Compound  Symmetry  Case  Theory  Result
monoclinic MnCo2Bi3S6 (manganese cobalt bismuth sulfide)  C2/m  -  DFT-PBEsol  density of states within about 0.4 eV of the Fermi level 0.532 states/eV per atom; spin polarisation near the Fermi level -40.50 %; largest spin moment on one atom 2.203 μB
tetragonal SiSeS  P4/mbm  -  mBEEF  density of states within about 0.4 eV of the Fermi level 0.162 states/eV per atom
orthorhombic AgCu2GaTe4 (silver copper gallium telluride)  Amm2  -  DFT (r2SCAN)  density of states within about 0.4 eV of the Fermi level 0.475 states/eV per atom; energy relative to the I-42m order 4.859 meV/atom
trigonal ZrNbCAs  P-3m1  -  mTASK  density of states within about 0.4 eV of the Fermi level 0.309 states/eV per atom
tetragonal Mo-Co compound MoCo2  I41/amd  constrained to the TaCo2 lattice  DFT-PBEsol  density of states within about 0.4 eV of the Fermi level 1.295 states/eV per atom; spin polarisation near the Fermi level 1.54 %; largest spin moment on one atom 0.378 μB
orthorhombic Ba-Pb compound BaPb6  Cmcm  -  r²SCAN+rVV10  density of states within about 0.4 eV of the Fermi level 0.448 states/eV per atom
cubic Fe-Mn-In-Ga compound Fe4Mn8In3Ga  Pm-3m  -  AM05  density of states within about 0.4 eV of the Fermi level 0.991 states/eV per atom; spin polarisation near the Fermi level 14.79 %; largest spin moment on one atom 2.718 μB
orthorhombic Nb2Co2GeGa  Pmc21  constrained to the Nb2Co2GeSi lattice  DFT (r2SCAN)  density of states within about 0.4 eV of the Fermi level 0.636 states/eV per atom
trigonal Pt4Se7Te  P3m1  -  N12  density of states within about 0.4 eV of the Fermi level 0.309 states/eV per atom
tetragonal NpNi2Si2 (neptunium nickel silicide)  I4/mmm  -  HISS  density of states within about 0.4 eV of the Fermi level 0.450 states/eV per atom; largest spin moment on one atom 3.021 μB
Nb2SnReSe8  Cm  +0.75% uniaxial strain along [010]  GAM  density of states within about 0.4 eV of the Fermi level 0.391 states/eV per atom
tetragonal SrMoFeP2 (strontium molybdenum iron phosphide)  I-4m2  uud spin arrangement  DFT (r2SCAN)  density of states within about 0.4 eV of the Fermi level 0.460 states/eV per atom; spin polarisation near the Fermi level -4.49 %; largest spin moment on one atom 2.467 μB
triclinic SrMoW5S8 (strontium molybdenum tungsten sulfide)  P1  15 GPa  DFT (r2SCAN)  density of states within about 0.4 eV of the Fermi level 0.415 states/eV per atom
hexagonal Hf-Ga compound Hf5Ga3  P63/mcm  +1.6% equibiaxial strain in (0001), other strain components zero  DFT-PBEsol  density of states within about 0.4 eV of the Fermi level 0.815 states/eV per atom; energy relative to the unstrained cell 9.631 meV/atom; mean in-plane stress, positive in tension 5.026 GPa
orthorhombic Ta4VB6 (tantalum vanadium boride)  Cmmm  -  rev-vdW-DF2  density of states within about 0.4 eV of the Fermi level 0.318 states/eV per atom
trigonal Mo3VS3Se5  P3m1  -  DFT (LDA)  density of states within about 0.4 eV of the Fermi level 0.305 states/eV per atom; spin polarisation near the Fermi level -4.76 %; largest spin moment on one atom 0.368 μB
Ag12Bi3Sn  P4/mmm  -  DFT-PBEsol  density of states within about 0.4 eV of the Fermi level 0.310 states/eV per atom; shear modulus (Hill average) 22.29 GPa; Young's modulus (Hill average) 61.99 GPa; elastic constant C11 123.8 GPa; elastic constant C12 67.72 GPa; elastic constant C13 88.91 GPa
Cu2ZnSnSe2Te2  P1  P1 order with 50% unlike pairs  DFT (r2SCAN)  density of states within about 0.4 eV of the Fermi level 0.305 states/eV per atom
θ-Al2Cu  I4/mcm  -  WC  density of states within about 0.4 eV of the Fermi level 0.338 states/eV per atom
rhombohedral In2Ge3S3Te3  R3m  -  r²SCAN+rVV10  density of states within about 0.4 eV of the Fermi level 0.204 states/eV per atom
tetragonal LiGaSe2 (lithium gallium selenide)  P4/nmm  0% unlike-species pairs, Pccm ordering  MGGAC  density of states within about 0.4 eV of the Fermi level 0.641 states/eV per atom
monoclinic Sc2In2Al3As7 (scandium indium aluminum arsenide)  Cm  -  DFT (r2SCAN)  density of states within about 0.4 eV of the Fermi level 0.285 states/eV per atom
Al6Te7Se  Pm  at 1.5 GPa  rev-vdW-DF2  density of states within about 0.4 eV of the Fermi level 0.206 states/eV per atom
tetragonal NpGe3 (neptunium germanide)  P4/mmm  -  hybrid DFT (HSE06)  density of states within about 0.4 eV of the Fermi level 0.388 states/eV per atom; largest spin moment on one atom 3.390 μB
orthorhombic Y-Ni-Al compound YNiAl3  Pnma  +0.75% [010] uniaxial strain  DFT (LDA)  density of states within about 0.4 eV of the Fermi level 0.453 states/eV per atom
monoclinic Sc6Co3AsP2  C2  2.5 GPa  DFT-PBEsol  density of states within about 0.4 eV of the Fermi level 0.700 states/eV per atom
monoclinic Sr-Ca-Zn compound Sr3Ca3Zn2  P2/m  -  WC  density of states within about 0.4 eV of the Fermi level 0.878 states/eV per atom
trigonal W2VSnSe8 (tungsten vanadium tin selenide)  P3m1  -  DFT (LDA)  density of states within about 0.4 eV of the Fermi level 0.546 states/eV per atom; spin polarisation near the Fermi level 11.85 %; largest spin moment on one atom 0.821 μB
orthorhombic Nb-Mo-Rh compound Nb3Mo2Rh  Cmmm  -  DFT (r2SCAN)  density of states within about 0.4 eV of the Fermi level 0.648 states/eV per atom
monoclinic HfTaTi2O8 (hafnium tantalum titanium oxide)  C2/m  -  DFT (LDA)  density of states within about 0.4 eV of the Fermi level 0.510 states/eV per atom; spin polarisation near the Fermi level 32.61 %; largest spin moment on one atom 0.313 μB
hexagonal InB2As3  P63mc  -  MN15-L  density of states within about 0.4 eV of the Fermi level 0.256 states/eV per atom
tetragonal Fe-Pt-Ni compound Fe3PtNi12  P4/mmm  -  hybrid DFT (HSE06)  density of states within about 0.4 eV of the Fermi level 0.291 states/eV per atom; spin polarisation near the Fermi level -37.26 %; largest spin moment on one atom 3.551 μB